{"formula": "bcc W Σ5 (210)[001] symmetrical tilt grain boundary with Zn impurity", "case": "W substitutional site, 1.0 Å off the boundary plane, 1 solute/0.90 nm²", "xc": "r2SCAN meta-GGA", "remark": "this method missed its lab check", "solute segregation energy, referenced to a substitutional site in bulk W (negative values favour segregation) [eV]": -0.70}